Formula, System, Method, Remark, Result
F diffusion along the Σ11 (113)[1-10] symmetric tilt grain boundary in bcc Mo, -, r2SCAN, this method missed its lab check, "diffusion activation energy along [1-10], including any defect formation 0.35 eV; diffusion activation energy along [33-2], including any defect formation 2.65 eV; activation energy in the easiest direction minus the bulk value -0.22 eV; ΔQ + E_seg for the direction of lowest activation energy, with ΔQ = Qgb − Q_bulk -2.96 eV"
bare α-Al2O3(0001), "surface Al atom (bonded to 3 O, and to Br of the adsorbate; 0.4 Å above the adsorbate-free surface's top heavy atom; one of 3 alike) beside intact adsorbed TiBr4, coverage 0.73 per nm²", r2SCAN+rVV10, "partly dissociated, with a bond stretched by over 18%", d_min(Al–O) 1.70 angstrom; maximum bond distance r_max(Al–O) 1.83 angstrom; aluminum–bromine bond distance to the adsorbate 2.39 angstrom
bare m-HfO2(-111) surface, "one impact of a neutral 25 eV N atom, impacting along the normal, with in-plane distances of 0.80 Å from O (1.2 Å below the surface top) and 1.59 Å from Hf (1.2 Å below the surface top), at 0 K", PBEsol on r2SCAN geometries, "not checked against measurements; one trajectory, not a mean", "net reaction energy of the N impact, relaxed slab with N and all ejecta at rest, against the untouched slab and free projectile -2.48 eV"
Si0.5Ge0.5(100)-(2×1):Cl (one Cl per dimer atom), "etch step (*Ge)2GeCl2 → the surface without it + GeCl2(g) (GeCl2 leaving; once the site has reacted with 1 HCl), at the Ge that starts bonded to Cl at 2.17, Cl at 2.18, Ge at 2.45 and Ge at 2.46 Å, whose 2.45 Å bond breaks, whose 2.46 Å bond breaks, 1.22 nm² cell", HSE06-D3(BJ)//r2SCAN+rVV10, r2SCAN+rVV10 missed its lab check on desorption; includes the strain of a crowded layer; one random arrangement of the alloy, reaction energy (products separated) 2.13 eV; energy required to desorb the volatile reaction product 0.66 eV